Computed values

* YTlTe2 (yttrium thallium telluride) (I4/mcm, #140), at the lattice parameters of ScTlTe2: PBE0 computed direct gap Eg,dir 1.947 eV
* GaTe, sheet: WC+SOC computed direct gap Eg,dir 1.601 eV